lone Cu adatom on the Sb-alloyed Ru(0001) surface, with Sb in 25% of top-layer sites | r2SCAN+rVV10 (remark: this method missed its lab check on metal adatoms; the slab's magnetism may be an artefact; the added element's arrangement is assumed) | adsorption energy from the free atom (negative if bound): -3.210 eV
a single Ir adatom on TiN(111), with a full layer of O in the places of the next N | rev-vdW-DF2 (remark: the same calculation in r2SCAN+rVV10 missed its lab check on metal adatoms; the adatom is metastable, as it's lower once it enters or rearranges the surface; an idealized termination) | adsorption energy from the free atom (negative if bound): -3.134 eV
a single Sn adatom on Co(0001) | RPBE (remark: the same calculation in r2SCAN+rVV10 missed its lab check on metal adatoms) | adsorption energy from the free atom (negative if bound): -3.378 eV
one adsorbed Rh atom on an Mo(110) substrate | GGA-PBEsol (remark: the same calculation in r2SCAN+rVV10 missed its lab check on metal adatoms) | adsorption energy from the free atom (negative if bound): -6.810 eV